2H-aluminum nitride, gallium–boron defect pair (Ga(Al)–B(Al)), +1 charge state, S = 1/2, symmetry close to C1 / HSE06 hybrid DFT / combined contribution of all aluminum atoms to the net spin magnetisation 0.01 electrons / combined contribution of all boron atoms to the net spin magnetisation 0.00 electrons / combined contribution of all gallium atoms to the net spin magnetisation 0.00 electrons / combined contribution of all nitrogen atoms to the net spin magnetisation 0.99 electrons